1. stannite CuZn<sub>2</sub>InS<sub>4</sub> [I-42m, No. 121]: HSE06 net spin moment 0.00 Bohr magnetons per atom
2. alpha-Ta<sub>5</sub>Si<sub>3</sub> [I4/mcm, No. 140]: r2SCAN net spin moment 0.00 Bohr magnetons per atom
3. Ag<sub>2</sub>ZnSiSe<sub>4</sub> [Pmn2<sub>1</sub>, No. 31]: HSE06 net spin moment 0.00 Bohr magnetons per atom
4. hexagonal YGaO<sub>3</sub> [P6<sub>3</sub>cm, No. 185]: HSE06 net spin moment 0.00 Bohr magnetons per atom